We ran rev-vdW-DF2 on ZrW2MoSe8 (space group Pmm2) and found that its volume is 21 Å³ per atom. When the (100) surface of Sr2InSn (space group P21/m) (6.2 Å film) is calculated with r²SCAN, the density of states within about 0.2 eV of the Fermi level is 0.495 states/eV per atom.